First-principles data

| compound | symmetry | case | functional | result | observed |
|---|---|---|---|---|---|
| ScNi₄Si | P6̄m2, #187 | Cᵢ | r2SCAN | single-atom carbon binding energy in the host -1.04 eV; relaxation volume of one C interstitial 11.6 Å^3; difference in total cell magnetic moment (with minus without one interstitial C atom) 0.00 μB | - |
| NbMnCo₃Si | R3m, #160 | - | r2SCAN | max. atomic moment 3.58 μB; Js 1.06 T; abs((N_↑ − N_↓)/(N_↑ + N_↓)) at EF 37 %; FM stabilisation energy against the most favourable competing order 37 meV per magnetic atom | - |
| T′-La2CuO4 | I4/mmm | - | r2SCAN+U+rVV10 | bulk modulus K 143 GPa | La2CuO4 (Cmce): bulk modulus 113 GPa (single crystal, 297 K, from the measured stiffnesses, resonant ultrasound) |
| Ti20V3O48 | Cm | - | r2SCAN+U | cell volume per atom 11 Å³/atom | - |
| K₃GdBr₆ | P2₁/c, #14 | (100) surface plane | r2SCAN | specific surface energy 0.2 J/m2 | - |
| Sn3Ta5O15 | Pc | - | r2SCAN | shear elastic modulus 67 GPa; elastic modulus (E) 174 GPa | - |
| ReCo₈ | I4/mmm, #139 | - | r2SCAN | computed band gap 0.0 eV | - |
| RbGa₄O(OH)₃F₈ | Cm, #8 | (111) surface plane | r2SCAN | specific surface energy 0.5 J/m2 | - |
| Eu₄Te₃ | R3̄m, #166 | - | r2SCAN+rVV10 | shear elastic modulus 19 GPa; elastic modulus (E) 48 GPa | - |
| BiIn2O3F3 | P-1 | - | r2SCAN | crystal density 7.40 g/cm^3; energy relative to competing phases 38 meV atom⁻¹; energy of cohesion 4.18 eV per atom | - |
| GdCu3Mn4O12 | Im-3 | - | r2SCAN | bulk modulus K 230 GPa | - |
| CdZn₃O₄ | Cmcm, #63 | (110) surface plane | r2SCAN | valence band maximum below the vacuum level 5.6 eV | - |